Calculations on the point defect Vac_O^× in Ca2V2O7 in C2/m (site 4i at 0.39 0 0.71, O-rich) with DFT-r2SCAN yield a formation energy of 5.31 eV.
With DFT-r2SCAN, we obtain for the point defect V_Fe^× in Cu2Sb-type MnFeAs (Fe-rich) a formation energy of 0.10 eV.
With DFT-r2SCAN, we obtain for the point defect V_Al^× in MgAlON in Pca21 (Al-rich) a formation energy of 9.54 eV.
With DFT-r2SCAN, we obtain for the point defect V_Ge^× in Zn2Ge3O8 in P4332 (Ge-rich) a formation energy of 9.48 eV.
Calculations on the point defect V_Y^× in YScO3 in P63cm (site 4b at 1/3 2/3 0.04, Y-rich) with DFT-r2SCAN (remark: ends as another defect, in which one Sc atom has moved into the empty site) yield a formation energy of 13.28 eV.
With DFT-r2SCAN, we obtain for the point defect V_C^× in AlSiCN in P3m1 (C-rich) a formation energy of 5.24 eV.
With DFT-r2SCAN, we obtain for a neutral Si vacancy in 3C-SiC in F-43m (Si-rich) a formation energy of 7.57 eV.
Calculations on the point defect V_Ge^× in ordered Sn0.75Ge0.25O2 in Immm (Ge-rich) with DFT-r2SCAN yield a formation energy of 11.57 eV.
With DFT-r2SCAN, we obtain for the point defect V_Te^× in paratellurite (TeO2) (Te-rich) a formation energy of 5.36 eV.
With DFT-r2SCAN, we obtain for the point defect V_Al^× in CuAl2Si2O7F2 in Pnma (Al-rich) (remark: ends as Cu on Al's site beside a vacancy of Cu) a formation energy of 13.04 eV.
With DFT-r2SCAN, we obtain for the point defect V_Mn^× in WMn2B4 in Immm (Mn-rich) (remark: ends as W on Mn's site beside a vacancy of W) a formation energy of 0.89 eV.
With DFT-r2SCAN, we obtain for a neutral O vacancy in tetragonal scheelite BiVO4 in I41/a (O-rich) a formation energy of 3.87 eV.
With DFT-r2SCAN, we obtain for the point defect V_In^× in Ag3In2(PO4)3 in C2/c (In-rich) (remark: ends as Ag on In's site beside a vacancy of Ag) a formation energy of 5.15 eV.
Calculations on the point defect V_Mn^× in MnCo4Al5 in P4/mmm (Mn-rich) with DFT-r2SCAN yield a formation energy of 1.10 eV.
With r2SCAN+rVV10, we obtain for the point defect V_In^× in InP (In-rich) (remark: ends as P on In's site beside a vacancy of P) a formation energy of 3.99 eV.